| Compound | Case | Functional | Remark | Result |
|---|---|---|---|---|
| bare Cu(111) | bis(cyclopentadienyl)ruthenium adsorbed on a full inhibitor layer of pyridine (bound by pyridine → C5H4N* + ½ H2; 4.7 per nm²), less one molecule per cell,, 1.48 nm² cell | transition-state theory on optB88-vdW//r2SCAN+rVV10 | not checked against measurements; with estimated vibrations | Arrhenius E_des for intact molecular desorption at 250 °C 0.69 eV; log10 of the rate constant for non-dissociative desorption in s⁻¹ at 150 °C 8.0; log10 of the rate constant for non-dissociative desorption in s⁻¹ at 250 °C 9.6; log10 of the rate constant for non-dissociative desorption in s⁻¹ at 350 °C 10.7 |
| amorphous Si3N4 with surface densities of 4.3 NH2 and 4.3 NH per nm² | MoOF4 adsorbed on a full inhibitor layer of acetylacetone (enol) (bound by Hacac + NH2* → C5H7O2* + NH3; 3.4 per nm²), A = 1.16 nm² per cell | transition-state theory on optB88-vdW//r2SCAN+rVV10 | not checked against measurements; one patch of a glass that a learned potential made; the slab has a lower form; with estimated vibrations | Arrhenius E_des for intact molecular desorption at 400 °C 1.18 eV; log10 of the rate constant for non-dissociative desorption in s⁻¹ at 250 °C 4.5; log10 of the rate constant for non-dissociative desorption in s⁻¹ at 400 °C 7.1; log10 of the rate constant for non-dissociative desorption in s⁻¹ at 550 °C 8.7 |
| bare (0001) face of ruthenium | tetrakis(tert-butoxo)hafnium adsorbed on a full inhibitor layer of aniline (bound by aniline → C6H6N* + ½ H2; 1.9 per nm²), A = 1.57 nm² per cell | transition-state theory on rev-vdW-DF2//r2SCAN+rVV10 | not checked against measurements; with estimated vibrations | Arrhenius E_des for intact molecular desorption at 250 °C 1.01 eV; log10 of the rate constant for non-dissociative desorption in s⁻¹ at 150 °C 10.1; log10 of the rate constant for non-dissociative desorption in s⁻¹ at 250 °C 12.4 |
| bare (110) face of tungsten | tetrakis(tert-butoxo)hafnium adsorbed on a full inhibitor layer of 3-hexyne (bound by hexyne → C6H9* + ½ H2; 3.4 per nm²), less one molecule per cell,, A = 1.48 nm² per cell | transition-state theory on optB88-vdW//r2SCAN+rVV10 | not checked against measurements; its electronic state is in doubt; with estimated vibrations | Arrhenius E_des for intact molecular desorption at 250 °C 1.26 eV; log10 of the rate constant for non-dissociative desorption in s⁻¹ at 150 °C 5.8; log10 of the rate constant for non-dissociative desorption in s⁻¹ at 250 °C 8.7; log10 of the rate constant for non-dissociative desorption in s⁻¹ at 350 °C 10.7 |
| amorphous SiO2 with 4.1 OH/nm² | chlorotrimethylsilane adsorbed, A = 1.45 nm² per cell | transition-state theory on optB88-vdW//r2SCAN+rVV10 | not checked against measurements; one patch of a glass that a learned potential made; the slab has a lower form | Arrhenius E_des for intact molecular desorption at 250 °C 0.96 eV; log10 of the rate constant for non-dissociative desorption in s⁻¹ at 150 °C 4.8; log10 of the rate constant for non-dissociative desorption in s⁻¹ at 250 °C 7.0; log10 of the rate constant for non-dissociative desorption in s⁻¹ at 350 °C 8.5; log10 of the rate constant for non-dissociative desorption in s⁻¹ at 450 °C 9.5 |
| bare (110) face of molybdenum | MoO2Cl2 adsorbed on a full inhibitor layer of thiophene (bound by thiophene → C4H4S*; 2.6 per nm²), less one molecule per cell,, A = 1.54 nm² per cell | transition-state theory on optB88-vdW//r2SCAN+rVV10 | not checked against measurements; with estimated vibrations | Arrhenius E_des for intact molecular desorption at 400 °C 4.77 eV; log10 of the rate constant for non-dissociative desorption in s⁻¹ at 250 °C -27.8; log10 of the rate constant for non-dissociative desorption in s⁻¹ at 400 °C -17.5; log10 of the rate constant for non-dissociative desorption in s⁻¹ at 550 °C -11.0 |
| amorphous HfO2 with 6.7 OH/nm² | bis(cyclopentadienyl)dimethylhafnium adsorbed on a full inhibitor layer of butanethiol (bound by BuSH + OH* → C4H9S* + H2O; 3.3 per nm²), less one molecule per cell,, A = 1.19 nm² per cell | transition-state theory on rev-vdW-DF2//r2SCAN+rVV10 | not checked against measurements; one patch of a glass that a learned potential made; with estimated vibrations | Arrhenius E_des for intact molecular desorption at 250 °C 0.63 eV; log10 of the rate constant for non-dissociative desorption in s⁻¹ at 150 °C 10.3; log10 of the rate constant for non-dissociative desorption in s⁻¹ at 250 °C 11.7; log10 of the rate constant for non-dissociative desorption in s⁻¹ at 350 °C 12.7 |
| hydroxylated m-ZrO2(-111) with 4.5 bridging OH/nm² | MoCl5 adsorbed on a full inhibitor layer of bis(dimethylamino)dimethylsilane (bound by SiMe2(NMe2)2 + H* → SiC4H12N* + C2H7N; 2.3 per nm²), less one molecule per cell,, A = 1.33 nm² per cell | transition-state theory on HSE06-D3(BJ)//r2SCAN+rVV10 | not checked against measurements; with estimated vibrations | Arrhenius E_des for intact molecular desorption at 400 °C 3.97 eV; log10 of the rate constant for non-dissociative desorption in s⁻¹ at 250 °C -20.5; log10 of the rate constant for non-dissociative desorption in s⁻¹ at 400 °C -11.9; log10 of the rate constant for non-dissociative desorption in s⁻¹ at 550 °C -6.5 |